Simulation summary

Formula & Symmetry & Theory & Result \\
\hline
Rb$_2$Si$_3$B$_2$O$_{10}$ & Fdd2 & r²SCAN & number of electrons in occupied 4p states per Rb atom 6.0; mean energy of the filled rubidium 4p states measured from the valence band edge -8.43 eV; number of electrons in occupied 3p states per Si atom 0.9; mean energy of the filled silicon 3p states measured from the valence band edge -4.58 eV; number of electrons in occupied 2p states per B atom 1.1; mean energy of the filled boron 2p states measured from the valence band edge -5.26 eV \\
Sr6Sn2Ge & P-62m & r²SCAN & number of electrons in occupied 4p states per Ge atom 4.4; centroid of the occupied Ge 4p PDOS (E$_F$ = 0) -1.66 eV \\